Within PBE, NbTiGe₂ (Pmmm) is found to have a formation enthalpy of -0.35 eV per atom.
BaAl2HfO6 (R32) was studied in MACE-MPA-0 (machine-learned potential), where its formation enthalpy equals -3.00 eV per atom.
WNbC₂ (Pmm2) was studied in PBEsol, where its formation enthalpy equals -0.21 eV per atom.
2H-SiC (P6₃mc) (wurtzite-type initial configuration) was studied in r2SCAN (remark: doubtful: it includes the strain energy of another functional's geometry), where its formation enthalpy equals -0.36 eV per atom. Experiment gives SiC (cubic, beta, F-43m) a formation enthalpy of -65.3 kJ/mol (298.15 K).
Within revPBE, Zr₂GeSn (P3m1) is found to have a formation enthalpy of 0.00 eV per atom.
Within PBE, Ho3Sm5Fe2Au2 (F-43m) is found to have a formation enthalpy of -0.25 eV per atom.
GdAuGe₃ (Cmmm) was studied in PBE+U, where its formation enthalpy equals -0.33 eV per atom.
TaSiC₂ (P3m1) was studied in PET-OMAD-S (machine-learned potential), where its formation enthalpy equals -0.03 eV per atom.